First-principles data

| crystal | symmetry | case | theory | remark | net moment [μB per atom] | experiment |
|---|---|---|---|---|---|---|
| Sc₂LaCu | P4mm | - | DFT-HSE06 | - | 0.30 | - |
| FePd₂Cu | P4/mmm | -0.75% uniaxial strain along [001] | r2SCAN+rVV10 | - | 0.94 | - |
| D019 WCo₃ | P6₃/mmc | -3% biaxial strain in the (0001) plane | DFT-HSE06 | - | 0.64 | - |
| CoPt₈ | I4/mmm | at 5 GPa | HSEsol | - | 0.50 | - |
| Rb2V2Br5Cl | Amm2 | - | DFT (LDA) | not the ground state | 0.60 | - |
| Hg₂MnZnS₂Se₂ | P1 | +1.5% biaxial strain in the (001) plane | DFT (LDA) | - | 0.00 | - |
| Fe₂Ga₃ | P3̄m1 | - | WC | - | 0.77 | - |
| Mg₄SrEr | I4̄m2 | - | DFT-r2SCAN | - | 0.48 | - |
| TiFeCoGa | F4̄3m | on the lattice of TiFeCoAl | vdW-DF2 | - | 0.00 | - |
| NbMn4In | F-43m | - | WC | - | 1.36 | - |
| ScV₃O₆ | R3 | - | DFT-PBEsol | - | 0.60 | - |
| SrCoCu₂O₄ | P4/mmm | - | DFT-r2SCAN | doubtful: the cell isn't fully relaxed | 0.31 | - |
| TaCuNi | P6₃/mmc | on the lattice of TaIrNi | DFT-PBEsol | - | 0.00 | - |
| LaFeMnSi2 | F222 | - | DFT-r2SCAN | doubtful | 0.42 | - |
| Co4Ni | Immm | +2.4% biaxial strain in the (100) plane | WC | - | 1.46 | - |
| MoAu₆Zn | P4/mmm | - | AM05 | doubtful: a missing or small moment may come from starting with too little spin, or none | 0.00 | - |
| ScFeO3 | R-3c | - | WC | - | 0.68 | - |
| Cu₂Co₂PtNi | P4/mmm | +1% biaxial strain in the (001) plane | DFT-r2SCAN | - | 0.75 | - |
| Ir₂Co₄AlGa₅ | I4/mmm | - | HSE12s | - | 0.52 | - |
| MnNiSe₂ | P4̄m2 | - | rVV10 | - | 0.15 | - |
| Mn₃CdN | Pm3̄m | - | DFT-HSE06 | not the ground state | 2.40 | - |
| NaCoO₂ | P4/nmm | - | DFT-r2SCAN | not the ground state | 1.00 | - |
| CeScSi | I4/mmm | -1% biaxial strain in the (001) plane | r2SCAN+SOC | - | 0.62 | - |
| WIrTiAl | F4̄3m | on the lattice of NbIrTiAl | DFT-PBEsol | - | 0.13 | - |
| Eu₂FeH₆ | Fm3̄m | +1% biaxial strain in the (001) plane | N12 | - | 1.56 | - |
| CrF₄ | P2₁/c | - | rVV10 | - | 0.40 | - |
| Eu₂O₂Se | P3̄m1 | - | DFT-r2SCAN | - | 2.40 | - |
| MnIr₃ | Pm3̄m | - | TPSS | - | 0.57 | - |
| Ba2FeO3 | Immm | - | optB86b-vdW | - | 0.43 | - |
| BaMnSnSb | Cmcm | - | vdW-DF-cx | - | 0.96 | - |
| L12-ordered CrPt₃ | - | +2.25% biaxial strain in the (110) plane | DFT-HSE06 | - | 0.71 | unstrained CrPt3 (Cu3Au type, Pm-3m): saturation moment per atom = 0.545 μB (0 K, ordered state) |
| V₂TiReS₈ | Pmm2 | - | DFT (LDA) | - | 0.07 | - |